Computed values

At the HSE06 level, Fe2GaO4 (P4122) shows a total magnetic moment per atom of 0.14 μ_B/atom. In the lab, Fe2GaO4 (spinel, Fd-3m) shows a saturation moment per atom of 0.679 μB (quenched).

According to r²SCAN, SrV2O4Se2 (P1) (remark: the magnetic order is undecided) has a total magnetic moment per atom of 0.34 μ_B/atom.

At the r²SCAN level, HoTi3Sn (I4/mmm) (remark: 4f moments left out; the magnetic order is undecided) shows a total magnetic moment per atom of 0.26 μ_B/atom.

At the r²SCAN level, Ni5Pt6 (P1) shows a total magnetic moment per atom of 0.60 μ_B/atom.

At the r²SCAN level, SrFe2Si2 (I4/mmm) shows a total magnetic moment per atom of 0.00 μ_B/atom.

At the r²SCAN level, Ir2MnGa (Fm-3m) shows a total magnetic moment per atom of 0.00 μ_B/atom.

According to r2SCAN+rVV10, SiO2 (I-42d) has a total magnetic moment per atom of 0.00 μ_B/atom.

At the r2SCAN+rVV10 level, ZrWO5 (Cc) shows a total magnetic moment per atom of 0.00 μ_B/atom.

According to r²SCAN, Ga2HfTaN5 (Cm) has a total magnetic moment per atom of 0.00 μ_B/atom.

At the r2SCAN+U level, cobalt metaborate (C2/c) shows a total magnetic moment per atom of 0.00 μ_B/atom.

According to r²SCAN, ordered Sn0.75Si0.25 (P21/c) has a total magnetic moment per atom of 0.00 μ_B/atom.

According to r²SCAN, pentavanadium trisilicide (C2/m) (remark: the magnetic order is undecided) has a total magnetic moment per atom of 0.00 μ_B/atom.

According to r2SCAN+U, Mg13Cd3Zn2Ni3O21 (Cm) (remark: the magnetic order is undecided) has a total magnetic moment per atom of 0.14 μ_B/atom.

According to r²SCAN, V2CrB5 (Cmcm) has a total magnetic moment per atom of 0.00 μ_B/atom.

At the r²SCAN level, Ga2ZrO5 (Cmcm) shows a total magnetic moment per atom of 0.00 μ_B/atom.

At the r2SCAN+rVV10 level, LaZnSiSb (P21) shows a total magnetic moment per atom of 0.00 μ_B/atom.

At the r²SCAN level, MnInGaAlO6 (P31m) (remark: the magnetic order is undecided) shows a total magnetic moment per atom of 0.13 μ_B/atom.

At the r²SCAN level, WGa9 (Pbam) shows a total magnetic moment per atom of 0.00 μ_B/atom.

According to r2SCAN+rVV10, NaAgPdSe2 (Cmc21) has a total magnetic moment per atom of 0.00 μ_B/atom.

At the r2SCAN+rVV10 level, PdGa2Se4 (Pnnm) shows a total magnetic moment per atom of 0.00 μ_B/atom.

At the r2SCAN+rVV10 level, Sc2SnO5 (Pbcn) shows a total magnetic moment per atom of 0.00 μ_B/atom.

At the r2SCAN+rVV10 level, Ag3As2 (P-3m1) shows a total magnetic moment per atom of 0.00 μ_B/atom.

According to r²SCAN, LiBe4As3 (R3m) has a total magnetic moment per atom of 0.00 μ_B/atom.

At the r2SCAN+U+rVV10 level, FeBrCl2 (C2/c) shows a total magnetic moment per atom of 0.00 μ_B/atom.